First-principles data

At the r2SCAN+rVV10 level, K$_2$DyTmTe$_4$ (P2/m) shows an electron effective mass along the b axis of 0.41 m₀, an electron effective mass along a direction 3° from [100] of 0.43 m₀ and an electron effective mass in a direction tilted 3 degrees from the perpendicular to the ab plane of 0.76 m₀. At the r2SCAN+rVV10 level, Cs2Cu2US4 (C2/m) shows an electron effective mass along the b axis of 4.7 m₀, an electron mass in a direction 4° away from the perpendicular to the b–c plane of 16 m₀ and an electron effective mass along a direction 4° from [001] of 31 m₀. At the r2SCAN+rVV10 level, Cs4Ag2SbP (Amm2) shows an effective electron mass in the c direction of 0.39 m₀, an electron effective mass along the a axis of 0.40 m₀ and an electron effective mass along the b axis of 0.56 m₀. According to r2SCAN+rVV10, C$_4$H$_7$CdIN$_2$OS$_2$ (P2$_1$/c) has an electron mass in a direction 12° away from the perpendicular to the b–c plane of 1.9 m₀, an electron effective mass along a direction 12° from [001] of 5.8 m₀ and an electron effective mass along the b axis of 9.9 m₀. According to r2SCAN+U, Co3MnO8 (P63mc) has an in-plane electron effective mass m*$_{ab}$ of 13 m₀ and an effective electron mass in the c direction of 10 m₀. According to r2SCAN+rVV10, C$_{12}$H$_{15}$ClN$_2$OS (P$\bar{1}$) has an electron effective mass m$_e$* (6° off the b-axis) of 5.5 m₀, an electron effective mass along a direction 24° from [100] of 7.2 m₀ and a m$_e$* at 10° from [101] of 13 m₀. According to r2SCAN+rVV10, TbDyS$_2$Cl$_2$ (Pmm2) has an electron effective mass along the a axis of 0.49 m₀, an effective electron mass in the c direction of 0.77 m₀ and an electron effective mass along the b axis of 1.8 m₀. According to r²SCAN, Rb$_3$KRu$_2$O$_8$ (P$\bar{3}$m1) has an in-plane electron effective mass m*$_{ab}$ of 8.4 m₀ and an effective electron mass in the c direction of 25 m₀. At the r2SCAN+rVV10 level, Cd2ZnTe3 (Cc) shows an electron mass in a direction 4° away from the perpendicular to the b–c plane of 0.10 m₀ and an electron mass transverse to that direction of 0.11 m₀. At the r²SCAN level, Li4Sc3AlSe8 (R-3m) shows an in-plane electron effective mass m*$_{ab}$ of 0.30 m₀ and an effective electron mass in the c direction of 5.8 m₀. At the r2SCAN+rVV10 level, KCaNdCl$_6$ (P$\bar{3}$1c) shows an in-plane electron effective mass m*$_{ab}$ of 3.1 m₀ and an effective electron mass in the c direction of 9.0 m₀. At the r²SCAN level, ZnSc2(SeO3)4 (Pc) shows an electron effective mass in a direction tilted 17 degrees from the perpendicular to the ab plane of 4.0 m₀, an electron effective mass along a direction 17° from [100] of 5.8 m₀ and an electron effective mass along the b axis of 10 m₀. At the r2SCAN+U level, SrCdCoF$_6$ (P$\bar{3}$1c) shows an in-plane electron effective mass m*$_{ab}$ of 0.56 m₀ and an effective electron mass in the c direction of 0.63 m₀. According to r2SCAN+rVV10, MgZnSe$_2$ (P3m1) has an in-plane electron effective mass m*$_{ab}$ of 0.15 m₀ and an effective electron mass in the c direction of 0.20 m₀. At the r²SCAN level, Mg$_3$N$_2$ (P6$_3$/mmc) shows an in-plane electron effective mass m*$_{ab}$ of 0.22 m₀ and an effective electron mass in the c direction of 0.18 m₀. According to r2SCAN+rVV10, Cs3Rb(SeO3)2 (P-3m1) has an in-plane electron effective mass m*$_{ab}$ of 2.5 m₀ and an effective electron mass in the c direction of 3.2 m₀.